First-principles data

SrIrCoO6 (11-20) (space group P312), film thickness 5.1 Å by DFT (LDA) => computed smallest valence-to-conduction band gap at the same k-point 0.315 eV